{"compound": "amorphous 58SnO2–27ZnO–15WO3 (mol%)", "method": "r²SCAN+rVV10", "remark": "a learned potential made the glass", "density ρ [g/cm3]": 6.476, "Young's modulus (Y) [GPa]": 103.530, "average cation coordination number": 5.449, "average nearest-neighbor bond length [Å]": 2.019, "formation energy per atom (E_form) [eV/atom]": -1.812}
{"compound": "amorphous Si65Al30B5 oxynitride with 56% N", "method": "r2SCAN meta-GGA", "remark": "a learned potential made the glass", "dielectric constant κ (static)": 7.807}
{"compound": "melt-quenched amorphous Sb38S62 (at.%)", "method": "r²SCAN+rVV10", "remark": "a learned potential made the glass", "phonon heat capacity Cv(500 K) in the harmonic approximation [kJ/(kg K)]": 0.366, "phonon heat capacity Cv(600 K) in the harmonic approximation [kJ/(kg K)]": 0.369}
{"compound": "amorphous Nb2O5", "system": "Si on Nb's site", "method": "HSE06 hybrid DFT", "remark": "this method missed its lab check; a learned potential made the glass", "std. dev. over sites, vertical level vs. VBM, 0 → -1 [eV]": 0.36}
{"compound": "melt-quenched amorphous (HfO2)0.659(Al2O3)0.198(SiO2)0.144", "method": "r2SCAN meta-GGA", "remark": "a learned potential made the glass", "dielectric constant κ (static)": 13.349}
{"compound": "amorphous Si67Ti20Li13 oxide", "method": "r²SCAN+rVV10", "remark": "a learned potential made the glass", "minimum thermal conductivity κ_min at 300 K from the Cahill model [W/m-K]": 1.0, "high-temperature limit of the Cahill-Pohl minimum thermal conductivity [W/m-K]": 1.1, "P-wave velocity VP [km/s]": 5.33, "S-wave velocity [km/s]": 3.20}
{"compound": "amorphous Al53Ba22Hf13Sr12 oxide", "method": "r²SCAN+rVV10", "remark": "a learned potential made the glass", "phonon heat capacity Cv(500 K) in the harmonic approximation [kJ/(kg K)]": 0.520, "phonon heat capacity Cv(600 K) in the harmonic approximation [kJ/(kg K)]": 0.540}
{"compound": "melt-quenched amorphous Sn33.33O66.67 (at.%)", "system": "vacant tin site (Va_Sn), ⟨…⟩ over sites", "method": "HSE06 hybrid DFT", "remark": "this method missed its lab check; a learned potential made the glass; only 2 of 6 sites gave a value", "-3 → -2 charge transition level above the valence band top, atoms fixed in the relaxed structure of charge state -3 [eV]": 0.60, "E_CBM − ε_vert(-3→-2) [eV]": 1.78}
{"compound": "melt-quenched amorphous As44Se56 (at.%)", "method": "r²SCAN with HSE06's shift", "remark": "a learned potential made the glass; this method failed a lab check: Tauc gap, between like materials", "theoretical Tauc optical gap [eV]": 1.548}
{"compound": "melt-quenched amorphous Si0.62B0.31La0.07O0.943N0.578", "method": "r2SCAN meta-GGA", "remark": "a learned potential made the glass", "dielectric constant κ (static)": 6.600}
{"compound": "a-Fe72W8B20 (at.%)", "method": "r2SCAN meta-GGA", "remark": "a learned potential made the glass", "phonon heat capacity Cv(100 K) in the harmonic approximation [kJ/(kg K)]": 0.196, "phonon heat capacity Cv(150 K) in the harmonic approximation [kJ/(kg K)]": 0.276, "phonon heat capacity Cv(200 K) in the harmonic approximation [kJ/(kg K)]": 0.325, "phonon heat capacity Cv(250 K) in the harmonic approximation [kJ/(kg K)]": 0.356, "phonon heat capacity Cv(300 K) in the harmonic approximation [kJ/(kg K)]": 0.376, "phonon heat capacity Cv(400 K) in the harmonic approximation [kJ/(kg K)]": 0.400}
{"compound": "melt-quenched amorphous W77Si5N18 (at.%)", "method": "r2SCAN meta-GGA", "remark": "a learned potential made the glass; some cells are partly ordered; this method failed its lab check", "total thermal conductivity at 600 K [W/m-K]": 9.15}